DFT results

Task: estimate the GGA-PBEsol result for the (11-20) face of CsKPtCl3Br3 (space group No. 160) (3.7 Å thin film).
Answer: electron affinity 4.47 eV

Q: What does rVV10 give for a (10-10)-oriented film of CdSe (~8 Å thick, outermost Se replaced by Te)?
A: The electron affinity is 4.34 eV.

Task: estimate the HSE06@PBE result for the (110) face of SnSeS (space group No. 74) (5.3 Å thin film).
Answer: electron affinity 4.43 eV

Q: What does GGA-PBE give for a neutral vacant Zn site (Va_Zn) in a sheet of ZnGeCl6 (cell size N_atoms = 32)?
A: The electron affinity is 7.62 eV.

Task: estimate the SCAN result for the (10-10) face of wurtzite AlAs (6.9 Å thin film).
Answer: electron affinity 3.81 eV
Measurements on AlAs (F-43m) find an electron affinity of 3.5 eV (approximate value).

Task: estimate the HSE06@PBE result for the (010) face of NaNO2 (space group No. 44) (5.5 Å thin film).
Answer: electron affinity 3.12 eV

Task: estimate the LDA result for the (100) surface of AlTaO4 (space group C2/m) (17.4 Å film).
Answer: electron affinity 4.19 eV

Task: estimate the PBE+D3(BJ) result for a two-dimensional crystal of CdI2-type SnSe2 (4 layers thick).
Answer: electron affinity 5.29 eV
When SnSe2 (P-3m1) is measured, the electron affinity is 5.18 eV (n-type).

Q: What does r²SCAN give for a two-dimensional crystal of PtS2 (space group No. 164) (2 layers thick)?
A: The electron affinity is 4.80 eV.

Q: What does revPBE+D3(BJ) give for the (001) face of rutile SnO2 (4.9 Å thin film)?
A: The electron affinity is 5.89 eV.
When SnO2 (P42/mnm) is measured, the electron affinity is 4.45 eV.

Q: What does LDA give for the (100) face of orthorhombic YAlO3 (5.3 Å thin film)?
A: The electron affinity is 2.68 eV.

Q: What does GGA-PBE give for the (11-20) face of ordered SnS0.4Se0.6 (space group No. 166) (4.2 Å thin film)?
A: The electron affinity is 3.54 eV.